First-principles data

PBE0-D3(BJ)/SMD//B3LYP-D4 predicts that Si-Ge bond oxidation in an aqueous medium with H2O2 as the oxidizing agent (SiGe represented by a SiH(OH)2-GeH3 cluster) (stepwise oxidation mechanism, 3 additional explicit waters, etchant concentration 1 mol/L) (remark: this method missed its lab check; the change with temperature is unreliable; ωB97M-V's barriers for Ge and SiGe are far above those from measured etch rates) has a log10 of the Eyring rate constant per bond (s⁻¹) at 80 °C and 1 M etchant of 0.0.
ωB97M-V/C-PCM//B3LYP-D4 predicts that Si-N bond breaking by acid hydrolysis (H3O⁺ in water, Si3N4 cluster model Si(NH2)2F-NHSiH3) (explicit solvation by 4 further H2O, 1 mol dm⁻³ etchant, by an associative mechanism) (remark: this method missed its lab check; the change with temperature is unreliable; probably overstates the barrier, as another protonated group would leave first; ωB97M-V's Si-N barriers are far below those from measured etch rates) has a log10 of the Eyring rate constant per bond (s⁻¹) at 80 °C and 1 M etchant of 9.0 and a log10 of the Eyring rate constant per bond (s⁻¹) at 160 °C and 1 M etchant of 8.3.